First-principles data

[MACE-MPA-0 (machine-learned potential)] CoCu3 [Pm-3m]: transverse speed of sound in a polycrystal = 2.529 km/s, elastic Debye temperature = 371.3 K